Computed values

Calculations on InTaNi₂ (P4/mmm) with DFT-PBEsol yield a calculated band gap of 0.00 eV.